Calculated properties

At the r2SCAN+rVV10 level, Fr2CdBr2Cl2 (I4/mmm) shows a zz component of the Fr electric-field-gradient tensor in its principal axis system of 2.32 ×10²¹ V/m², an EFG asymmetry (Fr) of 0.00, a zz component of the Cd electric-field-gradient tensor in its principal axis system of -4.86 ×10²¹ V/m², an EFG asymmetry (Cd) of 0.00, a zz component of the Br electric-field-gradient tensor in its principal axis system of 17.5 ×10²¹ V/m² and an EFG asymmetry (Br) of 0.00.

According to r²SCAN, U$_4$FeGa$_{12}$ (Im-3m) has an average QTAIM atomic volume of U of 21.4 Å^3, an average QTAIM atomic volume of Fe of 14.0 Å^3 and an average QTAIM atomic volume of Ga of 18.0 Å^3.

At the r2SCAN+rVV10 shifted to the HSE06 gap level, C$_{16}$H$_{12}$N$_2$S (P-1) shows a refractive index at 589 nm at 49° to the c axis of 1.68, a principal refractive index at 589 nm (32° from a) of 1.91 and a refractive index at 589 nm at 44° to the c axis of 2.07.

At the r²SCAN level, ScPtGaSi (Amm2) shows a ħω_p of 3.59 eV, an rms band velocity at the Fermi level of 5.45 ×10⁵ m/s, a figure of merit ρ$_{0λ}$ of 23.4 ×10⁻¹⁶ Ω m², a lowest free-carrier plasma energy of 3.31 eV, a Drude plasma energy (maximum over directions) of 3.83 eV and a figure of merit ρλ along the optimal transport axis of 20.7 ×10⁻¹⁶ Ω m².

At the r²SCAN level, Ti$_3$PdO (Cmcm) shows a lightness (L*) of 81, an a* of 1, a b* value of 6 and a CIELAB chroma of 6.

At the r²SCAN level, ScMg (Pmmn) shows a total magnetic moment per atom of 0.1 μ_B/atom.

At the r²SCAN level, Tl$_2$Ni$_3$S$_4$ (Fmmm) shows an average volume per atom of 21 Å³/atom.

At the r2SCAN+rVV10 level, Na$_3$ScPu$_2$Se$_6$ (C2/m) shows a magnitude of the Pu spin magnetic moment with spin-orbit coupling of 4.62 Bohr magnetons and a net spin moment with SOC of 9.70 μB per formula unit.

According to r²SCAN, SrLa$_4$Zn$_5$ (P4/mmm) has an average QTAIM charge of Sr of 1.24 e, an average QTAIM charge of La of 1.12 e and an average QTAIM charge of Zn of -1.14 e.

At the r²SCAN level, Ti$_2$PS (R3m) shows an ε$_1$ at 633 nm of -5.7 and an ε$_2$ at 633 nm of 15.

According to r²SCAN, ZrPd$_2$Si$_2$ (Cmc2$_1$) has a PDOS(E$_F$) of zirconium 4d orbitals per eV per atom of Zr of 0.82, a PDOS(E$_F$) of palladium 4d orbitals per eV per atom of Pd of 0.22 and a PDOS(E$_F$) of silicon 3p orbitals per eV per atom of Si of 0.22.

At the r²SCAN level, Sr$_2$MgPd$_4$P$_3$ (P-4m2) shows a first-neighbor distance r(Pd–P) of 2.40 Å, a first-neighbor distance r(Mg–Pd) of 2.57 Å and a first-neighbor distance r(Sr–P) of 3.20 Å.